Simulation summary

r2SCAN+rVV10 gives Rh_ML/Ir(111) (pseudomorphic) (remark: the added element's arrangement is assumed) an Ed − EF (outermost-layer Rh atoms) of -1.93 eV.